{"compound": "Co5Al3", "space_group": "Im-3m, cubic", "method": "r2SCAN+SOC", "total magnetic moment per atom [μB per atom]": 0.75}